Simulation summary

formula  space group  functional  reflectance at 450 nm [%]  reflectance at 550 nm [%]  reflectance at 633 nm [%]  reflectance at 650 nm [%]
CaNiGe2Si  I4mm  r²SCAN  57  52  51  52
HfSb2  P4/nmm  r²SCAN  51  57  57  57